PBE0 run on rhombohedral CaMgTi₂O₆ in R3, #146 finished: net moment = 0.00 μB/atom